Simulation summary

formula & symmetry & system & theory & remark & result \\
\hline
PdIrMnTi & P4$_{2}$/mmc & - & DFT (r2SCAN) & - & density of states within about 0.2 eV of the Fermi energy 0.479 states/eV per atom; spin polarization P close to the Fermi level -77.35 %; Hill shear modulus 84.19 GPa; Young's modulus (Voigt–Reuss–Hill average) 220.7 GPa; C11 269.7 GPa; C12 130.6 GPa \\
Ti$_{4}$SiC$_{5}$ & R3m & - & MS1 & - & density of states within about 0.2 eV of the Fermi energy 0.573 states/eV per atom \\
MnCu4Hg5 & P4/mmm & -2.4% biaxial strain in the (001) plane & OFR2 & - & density of states within about 0.2 eV of the Fermi energy 0.351 states/eV per atom; spin polarization P close to the Fermi level -16.10 %; maximum spin magnetic moment on a single atom 3.958 μ_B \\
Sn$_{2}$Ag$_{2}$La & I4/mmm & - & DFT (PBEsol) & - & density of states within about 0.2 eV of the Fermi energy 0.267 states/eV per atom \\
SnAgCu$_{4}$ & C2 & - & TM & - & density of states within about 0.2 eV of the Fermi energy 0.284 states/eV per atom \\
SnNiIr$_{2}$ & P4/mmm & - & hybrid DFT (HSE06) & - & density of states within about 0.2 eV of the Fermi energy 0.500 states/eV per atom; mean carrier speed at the Fermi energy 4.266 10⁵ m/s \\
Al$_{3}$Cu$_{2}$Ni$_{2}$ & I4mm & - & DFT (PBEsol) & - & density of states within about 0.2 eV of the Fermi energy 0.341 states/eV per atom \\
WRhNi2 & I4/mmm & - & DFT-LDA & - & density of states within about 0.2 eV of the Fermi energy 0.706 states/eV per atom; mean carrier speed at the Fermi energy 3.290 10⁵ m/s \\
Si$_{3}$Ge$_{6}$C & R3m & -1% uniaxial deformation along [0001] & GFN1-xTB (tight binding) & - & density of states within about 0.2 eV of the Fermi energy 0.112 states/eV per atom \\
Ru$_{2}$InP & Cmcm & - & DFT (PBEsol) & - & density of states within about 0.2 eV of the Fermi energy 0.490 states/eV per atom \\
Sr2PdAg & P4/mmm & - & DFT (r2SCAN) & - & density of states within about 0.2 eV of the Fermi energy 0.484 states/eV per atom; mean carrier speed at the Fermi energy 5.870 10⁵ m/s \\
MoNb$_{3}$C$_{4}$ & I4/mmm & - & r2SCAN+SOC & - & density of states within about 0.2 eV of the Fermi energy 0.418 states/eV per atom \\
CoMnB$_{2}$ & Pmc2$_{1}$ & - & HSEsol & - & density of states within about 0.2 eV of the Fermi energy 0.214 states/eV per atom; spin polarization P close to the Fermi level 22.45 %; maximum spin magnetic moment on a single atom 2.938 μ_B \\
Sn$_{2}$Ag$_{3}$Pd$_{4}$ & C2/m & keeping the Pd$_{4}$Cu$_{3}$Sn$_{2}$ lattice & DFT (PBEsol) & doubtful & density of states within about 0.2 eV of the Fermi energy 0.250 states/eV per atom \\
InScY$_{2}$As$_{4}$ & I$\bar{4}$m2 & - & DFT (PBEsol) & - & density of states within about 0.2 eV of the Fermi energy 0.187 states/eV per atom \\
Ta2SnTe4 & Imm2 & - & rev-vdW-DF2 & - & density of states within about 0.2 eV of the Fermi energy 0.354 states/eV per atom \\